Simulation summary

r²SCAN predicts that tetragonal CaY4AgAlBi in P4/mbm has a formation energy of -0.51 eV per atom. r2SCAN+rVV10 predicts that zinc-blende ZnSe has a density of 5.34 g/cc and an atomization energy per atom of 3.02 eV per atom. As measured, it has a density of 5.3 g/cm³ (zincblende, 300 K) and a cohesive energy of 2.7 eV per atom (zincblende). r²SCAN gives orthorhombic Sc5PdGe2 in Cmcm a compression modulus of 89 GPa. r²SCAN predicts that orthorhombic Sc2Ti3CN4 in Cmcm has a shear modulus of 195 GPa and a modulus of elasticity of 464 GPa. r²SCAN predicts that 2H-molybdenum(IV) telluride has an electronic part of the relative permittivity at the r²SCAN level of 15.92. As measured, it has an electronic permittivity of 8.4 (2H, along c, 77 K, derived from reflectance at 1.6 um, liquid-nitrogen temperature). r2SCAN+rVV10 predicts that PdSc2Te2 in P-3m1 has a formation energy of -0.85 eV per atom. r²SCAN gives tetragonal Mn3Pd6Pb in P4/mmm a mean atomic volume of 15.6 Å³/atom. r²SCAN gives the (10-10) surface of Hf2Ta2AlC3 in P63/mmc a workfunction of 4.03 eV. r2SCAN+rVV10 gives cubic BaSrBi6 in Fm-3m a formation energy of -0.53 eV per atom. r²SCAN gives tetragonal Ce16Cu2Zr3O40 in I4/m a mean atomic volume of 12.9 Å³/atom. a fit to the RPA's screening (on r2SCAN's bands) gives orthorhombic BaLu2Se4 in Pnma a screening parameter μ of 1.24 Å⁻¹. r2SCAN+rVV10, harmonic predicts that tetragonal ThSb3N in P4/nmm has a min ω_opt(Γ) (r2SCAN, < 0 if imaginary) of -33 cm-1, a highest Γ-point phonon frequency without LO-TO splitting (r2SCAN) of 463 cm-1, a r2SCAN minimum phonon frequency ω_min over cell-doubling modes (< 0 if imaginary) of -29 cm-1, a largest imaginary phonon frequency (r2SCAN, given as negative, 0 if none) of -33 cm-1 and a maximum phonon frequency (r2SCAN) of 589 cm-1.